Mo(110) at a terrace loading of 3.6 Br/nm², etch step *MoBr2 + *Br → MoBr3(g) (the Mo is an adatom, and takes Br from the terrace), 1.12 nm² cell | RPBE//r2SCAN+rVV10 (remark: not checked against measurements; other bonds change too) | energy change of the surface reaction up to the adsorbed products, without desorption: 0.61 eV
clean TiN (100) facet, reaction [C2H3O2]* + Mo(MeCp)(CO)2(NO) → [C2H3O2]Mo(MeCp)(CO)(NO)* + CO (Mo(MeCp)(CO)2(NO) = dicarbonyl(methylcyclopentadienyl)(nitrosyl)molybdenum) at a full inhibitor layer of acetic acid (bound by AcOH → C2H3O2* + ½ H2; 5.6 per nm²), 1.78 nm² cell | rev-vdW-DF2//r2SCAN+rVV10 (remark: not checked against measurements; other bonds change too) | reaction energy with the products still adsorbed, referenced to the separated reactants: 1.70 eV | overall energy change of reaction from isolated reactants to isolated products: 1.84 eV
the reaction Rh(EtCp)(cod)* + O* → Rh(cyclo[CH2CH2CHCHCH2CHCHCH])(EtCp)* + OH* on Rh(211), cod: 1,5-cyclooctadiene | RPBE//rev-vdW-DF2 (remark: this method puts whole depositions too far uphill) | reaction energy at infinite separation of the adsorbed species: -1.00 eV
Ru(0001) (clean surface), reaction Si(OH)(OtBu)3 → Si(OH)(OtBu)2* + OtBu* (Si(OH)(OtBu)3 = tris(tert-butoxy)(hydroxy)silane), 1.01 nm² cell | RPBE//r2SCAN+rVV10 (remark: not checked against measurements) | reaction energy to the adsorbed products relative to the separated reactants (annealed surface): 1.05 eV